At the HSE06 ΔSCF on r2SCAN+rVV10 geometries level, a C atom (in a molecule with no bond to the surface; bonded to 3 H and C; one of 6 alike) of intact adsorbed SiH2(NHtBu)2 on β-Si3N4(0001) with 6.0 NH2 and 6.0 NH per nm² (coverage 0.67 per nm²) (remark: not checked against measurements) shows a core-level C 1s binding-energy shift (relative to C bonded to 3 H and C in gaseous SiH2(NHtBu)2) of -1.19 eV.
According to r2SCAN+rVV10, the reaction Y(acac)2* + F* + Sn(acac)2(g) → Y(acac)3* + SnF(acac)(g) at the added Y atom (originally bonded to 6 F) on YF₃(010) with a single extra YF₃ formula unit (1.66 nm² cell) (remark: not checked against measurements) has a reaction energy of ligand uptake of -0.06 eV.
According to PBEsol on HSE06 geometries, a Mn substitutional on Al in aluminum nitride (AlN) (charge 0, spin 2, about C3v symmetry, nucleus: Al with 4 N at 1.88 to 1.91 Å, 3.09 Å from the atom with the most spin, mean of 3 alike) (remark: the isotropic part lacks core polarization) has an isotropic ²⁷Al HFCC of 6.20 MHz and an axial part b of the aluminum-27 hyperfine interaction (A∥ = A_iso + 2b) of 0.80 MHz.
At the HSE06 ΔSCF level, an In atom (bonded to 5 O at 2.06 to 2.22 Å and 1 Cl at 2.45 Å; bonded to the added Cl; 4.0 Å into the bixbyite In2O3 from the interface) at an O vacancy with added Cl (charge +1; 2.5 Å into the bixbyite In2O3 from the interface) in a stack of amorphous Al2O3 on bixbyite In2O3(001) (remark: atoms' shifts narrowly missed their lab check; one small model of the interface; includes a wider rearrangement of the stack) shows a core-level In 3d binding-energy shift (relative to the mean line inside the bixbyite In2O3 without the defect) of 0.56 eV.
According to rev-vdW-DF2, the reaction SiCl2N(CH3)2* → N(CH3)2* + SiCl2* on Si/Ti-terminated Ti5Si3(0001) (remark: not checked against measurements; the program warned about an electronic state) has an energy change of the surface reaction, each species adsorbed on its own of -0.24 eV.
According to optB88-vdW//rev-vdW-DF2, COOH adsorbate on Ru(101̄5) predosed with 1.2 dmpd per square nanometre (1.69 nm² cell, dmpd: 2,4-dimethylpentadienyl) (remark: the same calculation in rev-vdW-DF2 missed its lab check on clean surfaces) has an energy of formation from H₂O(g), CH₄(g) and H₂(g) of 0.69 eV.
According to HSE06, a C substitutional on Zn in cubic MgZn₃Se₄ [P4̄3m, no. 215] (an ordered alloy) (remark: a charge may not be stable; a further charge may be stable) has a minimum stable charge state of -3 e.
At the rev-vdW-DF2 level, Al(C₂H₅)* → Al* + C₂H₅* on the Al-terminated Ni₂Al₃(101̄1) surface (remark: this method puts whole depositions too far uphill) shows an energy change of the surface reaction, each species adsorbed on its own of -0.30 eV.
According to ωB97M-V/C-PCM//B3LYP-D4, P–O scission by HF(aq) in PO(OH)₂-OSi(OH)₃ (PSG cluster model) (3 further explicit waters, etchant at 1 mol/L, associative path) (remark: this method missed its lab check) has a Gibbs free energy of the reactant complex relative to the separated reactants at 25 °C of -13.5 kJ mol⁻¹.
At the rev-vdW-DF2 level, the band of the antisymmetric B-Cl stretch of Cl bonded to B (mixed with the skeletal bend at B bonded to two Cl and O; one mode per cell) at the reacting site after the step O-H* + BCl3 → O-BCl2* + HCl on OH-terminated α-cristobalite SiO₂(101) with 4.9 single Si-OH groups per nm² (1.6 nm² cell) (remark: not checked against measurements; the product may have lower forms) shows an infrared intensity per cell for polarization perpendicular to the surface of 35 km/mol.
At the HSE06 on r2SCAN geometries level, an O atom (bonded to 3 In and 1 Ga; 2.95 Å from the defect) at an O vacancy with one H 3.4 Å away (charge -1; as H on metal; the missing O was bonded to 2 Ga and 2 Zn; the metals nearest to the vacant site are Zn at 1.3 Å, Zn at 1.6 Å, Ga at 2.3 Å, In at 2.8 Å and Ga at 3.2 Å) in a-InGaZnO₄ model prepared by cooling at 3 K/ps (remark: such values missed their lab check; a learned potential made the glass; it may ionize in a larger cell; metals trap two of the electrons, and in HSE06 such forms are almost never as stable as charge +1) shows a ¹⁷O quadrupolar coupling constant C_Q of -2.62 MHz.
At the r2SCAN+rVV10 level, antipolar orthorhombic (Pbca) Hf₀.₅Zr₀.₅O₂ co-doped with 9.38 cat.% Ga and 9.38 cat.% V (stress-free, one quasi-random Hf13Zr13Ga3V3O64 cell) (remark: not checked against measurements) shows an energy difference from the polar Pca2_1 phase, E − E(Pca2_1) of 35.4 meV per formula unit.